DFT results

- Ga-substituted perovskite SrZrO₃ (1 Ga_Zr + 1 H_i per 8 f.u.), most favorable arrangement found, cell and ions relaxed, space group P1, referred to pseudo-cubic axes a ≤ b ≤ c: PBEsol on r2SCAN+rVV10 geometries (remark: not checked against measurements) average Born effective charge of Sr along the a axis 2.52 e, average Z*bb(Sr) 2.50 e, ⟨Z*cc⟩ of Sr 2.48 e, average Born effective charge of Zr along the a axis 5.84 e, average Z*bb(Zr) 5.85 e, ⟨Z*cc⟩ of Zr 5.75 e